Calculations on a Zn atom (neighbours O at 1.87, 1.91, 2.09 and 2.35 Å; H at 1.82 Å; nearest metal Ga at 3.08 Å; 1.82 Å from the defect) at interstitial H (charge 0; as H on metal; nearest metals Zn at 1.8 Å, Zn at 1.8 Å, Zn at 3.4 Å, Zn at 3.4 Å and Ga at 3.5 Å) in amorphous InGaZnO4 of low density (5.53 g/cm³) with r2SCAN meta-GGA (remark: a learned potential made the glass; this form is never the stable one in HSE06) yield a net s spin on the atom (in its PAW sphere) of -0.011 electrons, a net p spin on the atom (in its PAW sphere) of 0.010 electrons and a net d spin on the atom (in its PAW sphere) of 0.064 electrons. With harmonic transition-state theory on RPBE//rev-vdW-DF2, we obtain for SiH4* → SiH3* + H* on Mo(110) precovered with 2.9 (CH3)3CN/nm² (1.75 nm² cell) (remark: it may split as it lands) a log10 of the forward rate constant in s⁻¹ (200 °C) of 10.9, a log10 of the forward rate constant in s⁻¹ (300 °C) of 11.3 and a log10 of the forward rate constant in s⁻¹ (400 °C) of 11.6. With RPBE, we obtain for interstitial C at the coincidence interface of tetragonal MoSi2(110) with Ru(0001) (one solute atom per 1.24 nm², matched at 7:19 surface cells, rotated by 4.2°, Ru strained by 1.6% and 1.3%) (remark: not checked against measurements; an idealized interface, with no sites tried inside the Ru) a segregation energy from an interstitial site in bulk MoSi2 (negative if bound) (most stable site) of -3.30 eV. With r2SCAN+rVV10 on r2SCAN geometries, we obtain for one impact of a neutral 75 eV Ar atom on single-layer MoS2 nanosheet (incident along the normal, aimed at a point 0.1 Å from the middle of the widest gap between the top atoms, on a line that passes 1.73 Å from S at the top and 1.87 Å from S at the top, slab at 0 K, at the moment of the greatest force on the projectile) (remark: not checked against measurements; one trajectory, not a mean) a potential energy (relative to the slab at rest and the projectile far away) of 12.88 eV. Calculations on the gas-phase oxidative addition Ru(C2H5)Cp(CO) + NH3 → RuH(C2H5)(NH2)Cp(CO) with ωB97X-D3(BJ) yield a Hirshfeld charge on the Ru in the product of 0.41 e. Calculations on a single Pt adatom on a pseudomorphic monolayer Pt film on W(110) with GGA-PBEsol (remark: the same calculation in r2SCAN+rVV10 missed its lab check on metal adatoms; the added element's arrangement is assumed) yield an adsorption energy from the free atom (negative if bound) of -5.124 eV. Calculations on Rh(acac) adsorbed on Rh(111) precovered with 2.5 I per nm² (1.57 nm² cell, acac: acetylacetonate) with r2SCAN+rVV10//rev-vdW-DF2 (remark: the same calculation in rev-vdW-DF2 missed its lab check on clean surfaces; the slab's lower magnetic state isn't used) yield a formation energy (against Rh(s), CH4(g), H2O(g) and H2(g)) of 5.71 eV. Calculations on Si substituting for Se in free-standing monolayer 1T-PtSe2 with HSE06 hybrid DFT (remark: such sites, shapes and spins missed their lab check) yield a net spin moment (charge -1) of 1 μB, a distance from the Si atom to its nearest neighbour, Pt (charge -1) of 2.35 Å and a Bader charge of the Si atom (charge -1) of 1.48 e. With LDA on r2SCAN+rVV10 geometries, we obtain for a freestanding 6-cation-layer (100) slab cleaved from bulk C2/m β-Ga2O3 (indexed on a 12.2 × 3.0 × 5.8 Å cell, 2×1 cell, with 4 H2O taken up on each face per 35 Å² cell) (remark: the same calculation in r2SCAN+rVV10 missed its lab check) a surface energy (mean of both faces, relative to the crystal and free H2O at 0 K) of -1.15 J/m2 and an energy change from the bare film (per H2O taken up, negative if favorable) of -1.063 eV. With harmonic transition-state theory on rev-vdW-DF2, we obtain for the reaction SiH2I* → SiHI* + H* on Si-terminated NiSi2(111) (remark: this method missed its lab check on barriers) a log10 of the forward rate constant in s⁻¹ (200 °C) of 5.3, a log10 of the forward rate constant in s⁻¹ (300 °C) of 6.5, a log10 of the forward rate constant in s⁻¹ (400 °C) of 7.3 and a log10 of the backward rate constant in s⁻¹ (300 °C, per site at unit coverages) of 7.4. With r2SCAN+rVV10, we obtain for the reaction O-Zr(NMe2)3* + H2O → O-Zr(NMe2)2(OH)* + HNMe2 (co-reactant's ligand exchange; following O-H* + Zr(NMe2)4 → O-Zr(NMe2)3* + HNMe2; the grafted Zr is bonded to one O and one OH of the surface) on hydroxylated α-cristobalite SiO2(101) with 4.9 single silanols per nm² (1.63 nm² cell) (remark: other bonds change too; the starting surface has a lower form) a Bader charge of the reacting Zr atom at the transition state of 2.53 e and a Bader charge of the reacting N atom at the transition state of -1.25 e. With PBE0-D3(BJ), we obtain for the gas-phase reaction HfH(OMe)3 → Hf(OMe)3 + H (remark: not checked against measurements) a bond dissociation enthalpy at 298 K of 319.9 kJ/mol and a reaction entropy at 298 K and 1 bar of 148 J/(mol K). With ωB97M-V without VV10//ωB97X-D3(BJ), we obtain for gaseous AlHEt2 (name: diethylhydridoaluminium) (remark: not checked against measurements) a mean static electronic polarizability of 11.8 Å³. Calculations on the aqueous cleavage of the Si-O bond of Si(OH)3-OSi(OH)F2 (a cluster model of SiO2) by HF with H3O⁺ (3 further explicit waters, etchant at 1 mol/L, its parts already together, an alternative to the lowest path found, associative path) with ωB97M-V/SMD//B3LYP-D4 (remark: this method missed its lab check) yield a Gibbs energy barrier at 25 °C (largest rise from the reactants or any minimum reached first) of 60.9 kJ/mol. Calculations on a surface Al atom (bonded to 6 Ru and Al, and to O of the adsorbate; 0.1 Å above the adsorbate-free surface's top heavy atom; one of 2 alike) beside intact adsorbed Si(OEt)4 on bare RuAl(110) surface (coverage 1.00 per nm²) with RPBE ΔSCF on r2SCAN+rVV10 geometries (remark: its lab check passed, but had no case like this; at best metastable, as a reacted form is lower) yield a core-level Al 2p3/2 binding-energy shift (relative to the substrate's own line) of 0.57 eV. With RPBE on rescaled r2SCAN geometries, we obtain for a freestanding 0.76 nm thick membrane with (111) surface orientation, made of cubic cobalt monosilicide (CoSi) [No. 198] (12 atomic layers, unlike faces with the top one Co-terminated and cut 0.71 Å above the next Si layer, 300 K, current along [10-1]) (remark: not checked against measurements; functionals differ widely on its moments) a ballistic conductance per width of 2.67 G₀/nm, a ballistic conductance per cross-sectional area of 0.268 ×10¹⁵ S/m², a ratio to the bulk's ballistic conductance per area of 3.55, a ratio to the bulk's conductivity (at the same constant relaxation time) of 3.03 and a share of the ballistic conductance in the majority spin channel of 51 %. Calculations on gaseous Al(AsH3) (name: (arsine)aluminium) with ωB97X-D3(BJ) yield a zero-point energy of 0.635 eV, a lowest harmonic wavenumber of 166 cm-1 and a highest harmonic wavenumber of 2302 cm-1. Calculations on SiH4 adsorbed on amorphous HfO2 with 6.7 F per nm² (coverage 0.84 per nm², intact) with r2SCAN+rVV10 (remark: not checked against measurements; one small patch, and a learned potential made the glass; the surface is metastable, as it has a lower form) yield an adsorption energy (negative if bound) of -0.48 eV. Calculations on the reaction [Cu(H2O)6]²⁺ + C3H6NO2⁻ ⇌ [Cu(C3H6NO2)(H2O)4]⁺ + 2 H2O in aqueous solution (ligand, in any protonation state: β-alaninate) with ωB97M-V/SMD//B3LYP-D4 with 12 explicit outer waters (remark: this method missed its lab check; the method's mean absolute error on like measurements is 1.8 log units) yield a log10 of the binding constant at 25 °C of 10.8 and a standard Gibbs energy of reaction at 25 °C of -61.5 kJ/mol. Calculations on the gas-phase dissociative electron attachment e⁻ + HfCl2(OEt) → HfCl2 + OEt⁻ with ωB97M-V//ωB97X-D3(BJ) (remark: not checked against measurements) yield a thermochemical threshold energy at 0 K of 3.53 eV. With r2SCAN+rVV10//rev-vdW-DF2, we obtain for adsorbed C2H2 on the Si-terminated (011) facet of PtSi (axes chosen so that b < a < c) (remark: the same calculation in rev-vdW-DF2 missed its lab check) an adsorption energy (negative if bound) of -2.59 eV and a formation energy (against CH4(g) and H2(g)) of 2.32 eV. Calculations on the MoOCl4/RuO2(110) adsorption system with a bare substrate (coverage 0.85 per nm², intact) with vdW-DF2 (remark: at best metastable, as a reacted form is lower in r2SCAN+rVV10) yield a shortest bond from adsorbate O to surface Ru of 2.10 Å. With DD-PBE0 on HSE06 geometries, we obtain for substitutional Mg on the Si site paired with a C vacancy (MgSi–VC) in 4H-silicon carbide [No. 186] (4H polytype, charge -1, spin 1/2, on the hexagonal site of C and the quasi-cubic site of Si, about Cs symmetry, nucleus: Si with 4 C at 1.88 to 1.89 Å, 6.26 Å from the atom with the most spin, mean of 2 alike) a net spin on the atom (in its Voronoi cell) of 0.010 electrons. With r2SCAN meta-GGA, we obtain for a F interstitial defect (F_i) in diamond cubic silicon (charge +1, C2 symmetry, local vibrational mode: the only one, an asymmetric Si-F-Si stretch) a share of the mode's kinetic energy (on the defect's F) of 0.81, a share of the mode's kinetic energy (on a Si 1.75 Å from the defect's F, the higher in share of 2 such) of 0.07, a share of the mode's kinetic energy (on a Si 1.75 Å from the defect's F, the lower in share of 2 such) of 0.07 and an angle of the motion from a ⟨111⟩ direction (for the defect's F) of 0 degrees.